With PBEsol, we obtain for Mg3Pd4Hg2 in P-3m1 a mean density of states in a window of roughly ±0.2 eV centred on EF of 0.353 states/eV per atom.

Calculations on C15 PuNi₂ in Fd-3m with r²SCAN (remark: doubtful: the average over energy may be far from the value at the Fermi level itself, and can even change the other way) yield a mean density of states in a window of roughly ±0.2 eV centred on EF of 1.402 states/eV per atom.

Calculations on orthorhombic WAlO₄ in Cmmm (+1.5% uniaxial strain parallel to [010]) with r²SCAN-L yield a mean density of states in a window of roughly ±0.2 eV centred on EF of 0.179 states/eV per atom.

Calculations on Ta2Se3 in P21/m (+1.5% biaxial strain in the (100) plane) with r²SCAN+SOC yield a mean density of states in a window of roughly ±0.2 eV centred on EF of 0.386 states/eV per atom.

With PBEsol+SOC, we obtain for Mo in Im-3m a mean density of states in a window of roughly ±0.2 eV centred on EF of 0.617 states/eV per atom and an average vF of 7.968 10⁵ m/s.

Calculations on orthorhombic CaRhSe₃ in Cmcm with r²SCAN-L yield a mean density of states in a window of roughly ±0.2 eV centred on EF of 0.550 states/eV per atom.

With HSE06, we obtain for Sn2PtTe6 in P-3m1 (-2.4% biaxial strain in the (10-10) plane) a mean density of states in a window of roughly ±0.2 eV centred on EF of 0.253 states/eV per atom.

With HISS, we obtain for monoclinic Fe₂PdCo₆ in C2/m a mean density of states in a window of roughly ±0.2 eV centred on EF of 0.168 states/eV per atom, a near-EF spin polarization of 18.84 % and a largest local spin magnetic moment μ_spin of 3.466 Bohr magnetons.

Calculations on hexagonal TaAl₂ in P6₄22 with r²SCAN+SOC yield a mean density of states in a window of roughly ±0.2 eV centred on EF of 0.598 states/eV per atom.

With HSE06, we obtain for monoclinic Sc₆ZrTiO₂ in Cm a mean density of states in a window of roughly ±0.2 eV centred on EF of 0.702 states/eV per atom.

Calculations on MoTiSnS6 in P3m1 with rev-vdW-DF2 yield a mean density of states in a window of roughly ±0.2 eV centred on EF of 0.234 states/eV per atom.

With PBEsol, we obtain for triclinic Au₅BiS₄ in P-1 a mean density of states in a window of roughly ±0.2 eV centred on EF of 0.052 states/eV per atom.

With MS-PBEl, we obtain for orthorhombic CrB ([001], [010] shear strain component = +1.5%) a mean density of states in a window of roughly ±0.2 eV centred on EF of 0.596 states/eV per atom, an average vF of 3.613 10⁵ m/s, a ΔE vs. the undeformed cell of 1.330 meV per atom and a τ_shear of 3.445 GPa.

Calculations on rhombohedral TiVN₂ in R-3m (+2.4% uniaxial strain parallel to [11-20]) with r²SCAN yield a mean density of states in a window of roughly ±0.2 eV centred on EF of 0.545 states/eV per atom, an average vF of 4.493 10⁵ m/s, a ΔE vs. the undeformed cell of 7.559 meV per atom and an applied uniaxial stress (σ > 0 for tension) of 10.45 GPa.

With PBEsol, we obtain for NpPt in Cmcm a mean density of states in a window of roughly ±0.2 eV centred on EF of 3.752 states/eV per atom, an average vF of 1.030 10⁵ m/s, a near-EF spin polarization of 84.16 % and a largest local spin magnetic moment μ_spin of 3.354 Bohr magnetons.

With BEEF-vdW, we obtain for orthorhombic Sr₄AgCu₃ in Pmm2 a mean density of states in a window of roughly ±0.2 eV centred on EF of 0.573 states/eV per atom.

With TM, we obtain for orthorhombic Cu₂SnTe₃ in Imm2 a mean density of states in a window of roughly ±0.2 eV centred on EF of 0.110 states/eV per atom.

Calculations on tetragonal CaInZnSi₂ in I-4m2 with WC yield a mean density of states in a window of roughly ±0.2 eV centred on EF of 0.326 states/eV per atom.

With HSE03, we obtain for tetragonal Ba₂Ga₃Al₄Ge in P-4m2 ((001) in-plane biaxial strain of +3%) a mean density of states in a window of roughly ±0.2 eV centred on EF of 0.232 states/eV per atom and a mean biaxial stress (tension positive) of 2.896 GPa.

With BEEF-vdW, we obtain for tetragonal Ba₂SrRuS₆ in I4/m (at p = 4.5 GPa) (remark: doubtful: the average over energy may be far from the value at the Fermi level itself, and can even change the other way) a mean density of states in a window of roughly ±0.2 eV centred on EF of 0.457 states/eV per atom.

With PBEsol, we obtain for tetragonal Ba₂PtO₂F₂ in I4/mmm ((110) in-plane biaxial strain of -2.4%) a mean density of states in a window of roughly ±0.2 eV centred on EF of 0.417 states/eV per atom, a ΔE vs. the undeformed cell of 9.697 meV per atom and a mean biaxial stress (tension positive) of -3.634 GPa.

Calculations on Cr2Pd3Pt5 in Pm (spins ferromagnetic) with HSE06 (remark: doubtful: the cell isn't fully relaxed) yield a mean density of states in a window of roughly ±0.2 eV centred on EF of 0.566 states/eV per atom, a near-EF spin polarization of 45.45 % and a largest local spin magnetic moment μ_spin of 3.623 Bohr magnetons.

Calculations on monoclinic SrO₄ in C2/c ([100], [010] shear strain component = +3.6%) with LDA yield a mean density of states in a window of roughly ±0.2 eV centred on EF of 0.982 states/eV per atom, a ΔE vs. the undeformed cell of 1.076 meV per atom and a τ_shear of 0.889 GPa.

With optPBE-vdW, we obtain for orthorhombic Hf₂NbGa in Cmcm (in the unit cell of Hf₂NbAl) a mean density of states in a window of roughly ±0.2 eV centred on EF of 0.866 states/eV per atom.